DFT-PBEsol gives a substitutional tellurium impurity at the copper site (Te$_{\mathrm{Cu}}$) in chalcopyrite copper aluminum diselenide (1-in-8 replacement) (remark: doubtful) a net spin moment of the cell of 0.330 μB and a largest spin moment on one atom of 0.073 μB.
DFT-PBEsol predicts that Si substituting for Al (site 1 of 3) in AgAl5 in P-3m1 (1 in 20) has a density of states within about 0.4 eV of the Fermi level of 0.391 states/eV per atom.
MVS gives a nanosheet of orthorhombic plutonium triiodide in Cmcm, #63 (2L) an ionization potential of 6.0 eV.
DFT-PBEsol predicts that the (100) surface of GaAl4As2Sb3 in I-4m2 (8.4 Å film) has an electron affinity of 4.2 eV.
DFT-PBEsol gives tetragonal InBa$_{2}$O$_{4}$ in I4/mmm, #139 (remark: without LO-TO splitting) a highest zone-center phonon of 611 cm-1.
DFT (LDA) gives the (110) surface of Ca4ZnAl in P4/mmm (5.2 Å film) a work function of 3.0 eV.
DFT-r2SCAN gives a neutral Pd vacancy (site 3 of 3) in Sr4PtPd5P6 in Immm (32-atom cell, from the pure elements) a formation energy of 1.0 eV.
DFT-HSE06 gives the monoclinic LaTeO$_{4}$F(010) surface in C2/m, #12 (film thickness 7.6 Å) a surface energy of 0.3 J/m2.
DFT-PBEsol predicts that a neutral platinum-site vacancy (V$_{\mathrm{Pt}}$) (next to 10 Cu and 2 Ni) in orthorhombic Cu$_{9}$Ni$_{3}$Pt$_{4}$ in Amm2, #38 (32 atoms per supercell) has a density of states within about 0.4 eV of the Fermi level of 0.983 states/eV per atom, a spin polarisation near the Fermi level of -5.86 % and a largest spin moment on one atom of 0.130 μB.
DFT-r2SCAN predicts that a substitutional lead impurity at the arsenic site (Pb$_{\mathrm{As}}$) in triclinic AlCa$_{2}$GeAs in P$\bar{1}$, #2 (1-in-6 replacement) has a net spin moment of the cell of 1 μB and a largest spin moment on one atom of 0.224 μB.
DFT-PBEsol gives a substitutional tantalum impurity at the vanadium site (Ta$_{\mathrm{V}}$) (site 2 of 3) in monoclinic AlV$_{5}$ in C2/m, #12 (1-in-20 replacement) a substitution energy of 0.3 eV.
DFT-HSE06 gives LiMnIrO6 in P312 (remark: doubtful: it includes the strain energy of another functional's geometry) a formation energy of -0.9 eV/atom.